- Nd2 O4 Pt1 (I4/mmm, tetragonal): DFT-r2SCAN (remark: 4f moments left out) magnetic moment 0.00 μB per atom
- La1 Ni3 Zn2 (P6/mmm, hexagonal): RPBE adsorption energy of H by RPBE -0.82 eV
- Ba1 Cu2 Sb2 (I4/mmm, tetragonal): DFT-r2SCAN volume 23.8 Å³ per atom
- Hg3 S2 Se1(010) (Cc, monoclinic): DFT-r2SCAN ionization energy 5.65 eV
- Ca2 Ir3 O8 (C2/m, monoclinic): DFT-r2SCAN magnetic moment 0.00 μB per atom
- O9 V3 Zr1(010) (P-1, triclinic), on: cation: r²SCAN+U adsorption energy of H2O on a metal or metalloid ion -1.28 eV, adsorption energy of NH3 on a metal or metalloid ion -1.42 eV, adsorption energy of H2O on a metal or metalloid ion less that of NH3 0.15 eV
- Ba1 Bi1 K1 O6 W1(100) (F-43m, cubic), against: GaAs: HSE06, as a correction to r²SCAN+rVV10 (remark: about 1.9 eV more on a face of like energy; a learned potential puts a cut that couldn't be used 0.07 J/m² lower; the crystal distorts in a learned potential) ionisation energy by HSE06 3.99 eV, electron affinity by HSE06 1.01 eV
- Ti1 W7(110) (Im-3m, cubic), slab: large: RPBE adsorption energy of H by RPBE -0.81 eV, adsorption energy of OH by RPBE -1.274 eV, adsorption energy of H less that of OH by RPBE 0.47 eV
- Ca1 O4 Y2 (Fd-3m, cubic): HSEsol formation energy -3.55 eV per atom
- In3 Mg13 (Amm2, orthorhombic): DFT-r2SCAN formation energy -0.05 eV per atom
- Bi4O7 (P-1), (-112) surface: DFT-r2SCAN (remark: perhaps lowered by a distortion) surface energy 0.65 J/m²
- Hf1 Sn1(110) (P213, cubic): DFT-r2SCAN surface energy 1.17 J/m²
- As2 Pt2 Sr1 (P21/c, monoclinic): DFT-r2SCAN density 10.41 g/cm³, energy above competing phases 65 meV/atom, cohesive energy 4.63 eV/atom, states at Fermi level 0.56 per eV per atom
- Li1 Pt3(111) (Pm-3m, cubic): DFT-r2SCAN adsorption energy of C by r2SCAN 1.681 eV, adsorption energy of CH3 by r2SCAN 0.42 eV, adsorption energy of C less that of CH3 by r2SCAN 1.26 eV
- Ge10 Sc11 (I4/mmm, tetragonal): DFT-r2SCAN density 5.02 g/cm³, energy above competing phases 17 meV/atom, cohesive energy 4.85 eV/atom, states at Fermi level 0.51 per eV per atom
- N3 Sr1 W1(001) (P1, triclinic): DFT-r2SCAN surface energy 0.80 J/m²
- Gd1 Mn1 O4 (I41/amd, tetragonal), element: O, face: (1 0 0): r²SCAN+U energy of a vacancy of O in a face 1.83 eV
- Ba1 Ni1 O5 Tb2 (Immm, orthorhombic): r²SCAN+U shear modulus 76 GPa, Young's modulus 193 GPa
- Ir1 Ni1 Zr4 (I422, tetragonal): DFT-r2SCAN formation energy -0.52 eV per atom
- Hf7 O16 Sr2 (R-3, rhombohedral): an optimally tuned hybrid (PBE-based) tuned share of exact exchange at short range 28.0 %, spread of the Wannier function that it's tuned on 1.19 Å²
- Mg4CdFe3P16O48 (P-1): r²SCAN+U formation energy -2.49 eV per atom
- Li7Ti11O24 (C2/m): DFT-r2SCAN formation energy -3.08 eV per atom
- Ir1 Mn3 Sc2(001) (C2/m, monoclinic), slab: large: RPBE adsorption energy of H by RPBE -0.75 eV, adsorption energy of N by RPBE -1.36 eV, adsorption energy of H less that of N by RPBE 0.61 eV
- Cu1 Hg3 Se4 (I-42m, tetragonal): r²SCAN+rVV10 shear modulus 13 GPa, Young's modulus 36 GPa